trigonal Nb$_2$C [P-3m1], +1% biaxial strain in (0001), no Poisson relaxation | DFT (PBE) | calculated band-gap energy 0.00 eV [experimental value: unstrained NbC0.5 (alloy, orthorhombic): band gap = 0 eV (a metal, no gap)]
InN | hybrid DFT (HSE06) | calculated band-gap energy 0.57 eV [experimental value: band gap = 0.69 eV (wurtzite, 0 K)]
monoclinic BaSrGa$_4$Te$_8$ [C2], +0.75% axial strain in the [001] direction | DFT (PBE) | calculated band-gap energy 0.23 eV
YGaAl2N4 [P-42m] | DFT (LDA) | calculated band-gap energy 1.90 eV